First-principles data

Calculations on p-type conduction in monoclinic Sr4Sn4O11 (Pm) with r2SCAN + SOC (remark: The undoped crystal's own electrons and holes change the coefficient by 10 μV/K or more up to 10¹⁹ per cm³ at 600 K and up to 10²⁰ at 900 K, and the second set's often at heavier doping and lower temperature too. Those values, of which some even have their sign reversed, hang on the gap, and on giving electrons and holes the same relaxation time. r2SCAN usually makes a gap too narrow. HSE06 gives these bands a gap of 0.64 eV) yield a thermopower at 300 K for a doping level of 1e+18 cm⁻³ of 526 μV/K, a thermopower at 300 K for a doping level of 1e+19 cm⁻³ of 339 μV/K, a thermopower at 300 K for a doping level of 1e+20 cm⁻³ of 160 μV/K and a thermopower at 300 K for a doping level of 1e+21 cm⁻³ of 34 μV/K.
Calculations on p-type conduction in rhombohedral HoOF (R-3m) with hybrid DFT (HSE06) yield a thermopower at 300 K for a doping level of 1e+18 cm⁻³ of 720 μV/K, a thermopower at 300 K for a doping level of 1e+19 cm⁻³ of 522 μV/K, a thermopower at 300 K for a doping level of 1e+20 cm⁻³ of 323 μV/K and a thermopower at 300 K for a doping level of 1e+21 cm⁻³ of 128 μV/K.
Calculations on conduction electrons in triclinic Ca5Mo2N7 (P-1) with HSE06 + SOC yield a thermopower at 300 K for a doping level of 1e+18 cm⁻³ of -649 μV/K, a thermopower at 300 K for a doping level of 1e+19 cm⁻³ of -451 μV/K, a thermopower at 300 K for a doping level of 1e+20 cm⁻³ of -256 μV/K and a thermopower at 300 K for a doping level of 1e+21 cm⁻³ of -81 μV/K.
Calculations on p-type conduction in niter (KNO3) with HSE06 + SOC (remark: The holes are so heavy that they may hop rather than move in bands, which the calculation assumes) yield a thermopower at 300 K for a doping level of 1e+18 cm⁻³ of 769 μV/K, a thermopower at 300 K for a doping level of 1e+19 cm⁻³ of 570 μV/K, a thermopower at 300 K for a doping level of 1e+20 cm⁻³ of 372 μV/K and a thermopower at 300 K for a doping level of 1e+21 cm⁻³ of 178 μV/K.
With HSE06 + SOC, we obtain for holes in MgZn2O3 (Immm) a thermopower at 300 K for a doping level of 1e+18 cm⁻³ of 672 μV/K, a thermopower at 300 K for a doping level of 1e+19 cm⁻³ of 474 μV/K, a thermopower at 300 K for a doping level of 1e+20 cm⁻³ of 282 μV/K and a thermopower at 300 K for a doping level of 1e+21 cm⁻³ of 130 μV/K.
With r2SCAN + SOC, we obtain for conduction electrons in orthorhombic Ga5P3Se3 (Pmm2) a thermopower at 300 K for a doping level of 1e+18 cm⁻³ of -315 μV/K, a thermopower at 300 K for a doping level of 1e+19 cm⁻³ of -141 μV/K, a thermopower at 300 K for a doping level of 1e+20 cm⁻³ of -70 μV/K and a thermopower at 300 K for a doping level of 1e+21 cm⁻³ of -44 μV/K.
With HSE06 + SOC, we obtain for conduction electrons in cubic Li2IrIn (F-43m) a thermopower at 300 K for a doping level of 1e+18 cm⁻³ of -4 μV/K, a thermopower at 300 K for a doping level of 1e+19 cm⁻³ of -4 μV/K, a thermopower at 300 K for a doping level of 1e+20 cm⁻³ of -4 μV/K and a thermopower at 300 K for a doping level of 1e+21 cm⁻³ of -3 μV/K.
With HSE06 + SOC, we obtain for p-type conduction in trigonal BaCa2As2 (P-3m1) a thermopower at 300 K for a doping level of 1e+18 cm⁻³ of 555 μV/K, a thermopower at 300 K for a doping level of 1e+19 cm⁻³ of 361 μV/K, a thermopower at 300 K for a doping level of 1e+20 cm⁻³ of 195 μV/K and a thermopower at 300 K for a doping level of 1e+21 cm⁻³ of 112 μV/K.